DFT results

## Ta3Nb3MoW2Mn3 in No. 44
DFT (PBEsol) results
mean density of states in a window of roughly ±0.4 eV centred on EF: 0.635 states/eV per atom
isotropic shear modulus μ (Hill approximation): 101.8 GPa
E_VRH: 268.1 GPa
largest normal-mode wavenumber at the simulation cell's Brillouin-zone center: 252.7 cm⁻¹
alloy formation enthalpy from the F-43m parent compounds TaNbMoMn and TaNbWMn: -0.323 meV atom⁻¹
Poisson's ratio (Voigt–Reuss–Hill average): 0.317

## Pt2SiGe3 in No. 6
DFT (r2SCAN) results
mean density of states in a window of roughly ±0.4 eV centred on EF: 0.347 states/eV per atom
largest normal-mode wavenumber at the simulation cell's Brillouin-zone center: 366.9 cm⁻¹
alloy formation enthalpy from the Pnnm parent compounds PtGe2 and PtSi2: -0.371 meV atom⁻¹

## La3Te2S in No. 12
r2SCAN+rVV10 results
mean density of states in a window of roughly ±0.4 eV centred on EF: 0.623 states/eV per atom

## Ti6WMoC4 in No. 160
DFT (PBEsol) results
mean density of states in a window of roughly ±0.4 eV centred on EF: 0.758 states/eV per atom